Calculated properties

Within BEEF-vdW on rev-vdW-DF2 geometries, an ordered monolayer of the carboxylic acid C13H23F3O2 (R-COOH → RCOO* + H*, R = 12,12,12-trifluorododecyl, H* on a surface anion) on pristine (101) face of TiO2 in the anatase structure (remark: not checked against measurements; a small difference, which magnifies errors; at one density or more, protons moved, so the layer isn't quite the equation's product) is found to have a reaction energy per additional molecule as coverage goes from 3.45 to 3.88 nm⁻² (negative if favourable) of -0.6 eV.

Within BEEF-vdW on rev-vdW-DF2 geometries, an ordered monolayer of the carboxylic acid C7H5F9O2 (R-COOH → RCOO* + ½ H2, R = 1H,1H,2H,2H-perfluorohexyl) on bare RuAl(110) (remark: not checked against measurements; r2SCAN+rVV10's magnetism here may be an artefact; a small difference, which magnifies errors) is found to have a reaction energy per additional molecule as coverage goes from 2.28 to 2.66 nm⁻² (negative if favourable) of -1.1 eV and a reaction energy per additional molecule as coverage goes from 2.66 to 3.19 nm⁻² (negative if favourable) of -2.2 eV.

Within optB88-vdW on rev-vdW-DF2 geometries, an ordered monolayer of the carboxylic acid C13H26O2 (R-COOH → RCOO* + H*, R = dodecyl, H* on a surface anion) on pristine GaN(10-10) (remark: not checked against measurements; a small difference, which magnifies errors) is found to have a reaction energy per additional molecule as coverage goes from 2.43 to 3.04 nm⁻² (negative if favourable) of -5.0 eV and a reaction energy per additional molecule as coverage goes from 3.04 to 4.06 nm⁻² (negative if favourable) of -3.5 eV.

Within BEEF-vdW on rev-vdW-DF2 geometries, an ordered monolayer of the carboxylic acid C13H26O2 (R-COOH → RCOO* + ½ H2, R = dodecyl) on bare Al(111) surface (remark: not checked against measurements; a thicker slab binds a little more weakly; a small difference, which magnifies errors) is found to have a reaction energy per additional molecule as coverage goes from 3.63 to 4.15 nm⁻² (negative if favourable) of -2.4 eV and a reaction energy per additional molecule as coverage goes from 4.15 to 4.84 nm⁻² (negative if favourable) of -1.7 eV.